First-principles data

bare Ta(110), surface Ta atom (bonded to 10 Ta, and to Cl of the adsorbate; level with the adsorbate-free surface's top heavy atom; one of 3 alike) beside reacted SiMe3Cl (split into C3H9Si (on Ta) and Cl (on Ta)), coverage 0.81 per nm² | r2SCAN ΔSCF on r2SCAN+rVV10 geometries (remark: its lab check passed, but had no case like this; other products may be lower) | Ta 4f7/2 binding energy (referenced to the Fermi level, calibrated to one measured line) 22.04 eV | ΔEB(Ta 4f7/2) relative to the substrate line 0.48 eV | initial-state contribution to the Ta 4f7/2 core-level shift relative to the substrate peak 0.60 eV | Ta 4f7/2 final-state shift vs. the substrate line -0.12 eV